Calculated properties

compound & symmetry & method & result \\
\hline
Cs2HfO3 & Cmcm & hybrid DFT (HSE06) & calculated minimum vertical gap between the valence and conduction bands 5.45 eV \\
(210) Fe2Ga surface & #62 & DFT (r2SCAN) & surface formation energy 1.8 J m-2 \\